Computed values

HSE run on hexagonal Pd6AuSn (P-6m2) finished: formation energy = -0.39 eV/atom
GGA-PBEsol run on Sc4PdZnGa2 (R-3m), (11-20) surface, 11.7 Å film finished: WF = 3.84 eV
HSEsol run on Ti2Ga (Cmcm), Zr substituting for Ti (next to 4 Ga and 8 Ti), 1 in 24 finished: average DOS within approximately ±0.4 eV of the Fermi level = 0.617 states/eV per atom
WC run on Be3HgTe2S2 (Cmm2) finished: isotropic aggregate VS = 2.376 km s⁻¹, ΘD (elastic) = 287.6 K
HSE run on K2MgGeSe4, (100) thin film, approximately 12 Å thick, indexed in the ordered unit cell, with S on the outermost Se sites finished: calculated smallest direct gap = 3.369 eV
vdW-DF-cx run on AgAl3 (Pmmn), (100) surface, 8.7 Å film (remark: doubtful: it includes the strain energy of another functional's geometry) finished: surface energy σ = 1.27 J/m²
DFT-LDA run on hexagonal FePdNi (P-6m2) finished: magnetization M = 1.27 μB/atom
HSE run on tetragonal La2Zr2O5Te2 (101) (I4/mmm), 4.1 Å thick film finished: electron affinity (EA) = 3.01 eV